Computed values

1. zinc blende GaN co-doped with 8.33% Be and 8.33% Si on the cation sites, 0 GPa, Ga40Be4Si4N48 quasirandom supercell, single configuration: r²SCAN+rVV10 mean Bader charge of Ga 1.65 e, mean Bader charge of Si 3.14 e, mean Bader charge of Be 1.73 e, mean Bader charge of N -1.78 e